Calculations on a neutral vacancy on the Bi sublattice in Bi2 Br1 O4 Sm1 (space group P4/mmm, tetragonal) (32 atoms per supercell) with r2SCAN (remark: doubtful: the cell isn't fully relaxed) yield a density of states within about 0.4 eV of the Fermi level of 0.407 states/eV per atom, a spin polarisation near the Fermi level of 69.65 %, a net spin moment of the cell of 17.01 μB and a largest spin moment on one atom of 4.669 μB.
With HSE06, we obtain for a Mn substitutional on Mo in Al5 Mo1 (space group C2/c, monoclinic) (substituted fraction x = 1/6) a density of states within about 0.4 eV of the Fermi level of 0.228 states/eV per atom, a spin polarisation near the Fermi level of 9.55 %, a net spin moment of the cell of 2.228 μB and a largest spin moment on one atom of 3.619 μB.
Calculations on a sheet of B1 Se2 Ta2 with optB88-vdW yield a density of states within about 0.4 eV of the Fermi level of 0.343 states/eV per atom.
With vdW-DF-cx, we obtain for neutral Se on the Te site (next to 1 Hf and 2 Ta) in Hf1 Se2 Ta1 Te2 (space group P-1, triclinic) (24 atoms per supercell) a density of states within about 0.4 eV of the Fermi level of 0.473 states/eV per atom.
Calculations on Al1 Ge1 Ni4 (space group Pmc21, orthorhombic) with OFR2 yield a density of states within about 0.4 eV of the Fermi level of 0.536 states/eV per atom.
Calculations on Sb substituting for Nb (site 2 of 2) in Nb3SnS6 (space group P6322) (1 in 12) with r2SCAN yield a density of states within about 0.4 eV of the Fermi level of 0.315 states/eV per atom.
With PBEsol, we obtain for a Mn substitutional on Cr (3-fold site) in C6 Cr23 (space group Fm-3m, cubic) (substituted fraction x = 1/23) a density of states within about 0.4 eV of the Fermi level of 0.864 states/eV per atom.
Calculations on a Fe substitutional on Ni (next to 6 Co and 6 Ni) in Co2 Ni3 Pt2 (space group R-3m, rhombohedral) (Fe doping level: 8.33%) with PBEsol yield a density of states within about 0.4 eV of the Fermi level of 1.217 states/eV per atom, a spin polarisation near the Fermi level of -64.14 %, a net spin moment of the cell of 26.22 μB and a largest spin moment on one atom of 2.737 μB.
Calculations on Ir1 Ni1 Ta1 Zn1 (space group I-4m2, tetragonal) with PBEsol yield a density of states within about 0.4 eV of the Fermi level of 0.531 states/eV per atom.
Calculations on γ-TiCu (space group P4/nmm, tetragonal) with BEEF-vdW yield a density of states within about 0.4 eV of the Fermi level of 0.605 states/eV per atom.
With r2SCAN+rVV10, we obtain for Cu3 Pd13 (space group Amm2, orthorhombic) a density of states within about 0.4 eV of the Fermi level of 1.388 states/eV per atom.
With r2SCAN, we obtain for a neutral vacancy on the Se sublattice in Au1 S2 Sc4 Se1 (space group P2/m, monoclinic) (32 atoms per supercell) a density of states within about 0.4 eV of the Fermi level of 0.578 states/eV per atom.
With r2SCAN+D3(BJ)-ATM, we obtain for neutral Ga on the Zr site (site 2 of 2) in Cu1 Ga1 Zr1 (space group P-6m2, hexagonal) (36 atoms per supercell) a density of states within about 0.4 eV of the Fermi level of 0.429 states/eV per atom.
With optB86b-vdW, we obtain for As3 Ge1 Hf2 (space group P-4m2, tetragonal) a density of states within about 0.4 eV of the Fermi level of 0.314 states/eV per atom.
With r2SCAN+SOC, we obtain for Au substituting for Ir (site 2 of 5) in Hf3VIr12 (space group P4/mmm) (1 in 24) a density of states within about 0.4 eV of the Fermi level of 0.589 states/eV per atom.
Calculations on a Ge substitutional on Fe in L10 NiFe (substituted fraction x = 1/16) with PBEsol yield a density of states within about 0.4 eV of the Fermi level of 0.796 states/eV per atom, a spin polarisation near the Fermi level of -28.87 %, a net spin moment of the cell of 47.42 μB and a largest spin moment on one atom of 2.598 μB.
With r2SCAN, we obtain for La substituting for Sr in SrCa2Zn2 (space group C2/m) (1 in 5) a density of states within about 0.4 eV of the Fermi level of 0.817 states/eV per atom.